Simulation summary

gas-phase reaction PdCl2(tmeda) → PdCl2 + tmeda, tmeda: tetramethylethylenediamine by PBE0-D3(BJ) -> Pd-N bond length to the leaving ligand in the reactant 2.107 Å, total Wiberg-Mayer bond order to the leaving ligand 0.65, q_Bader(leaving ligand) in the reactant 0.42 e, electronic dissociation energy to unrelaxed fragments 418 kJ/mol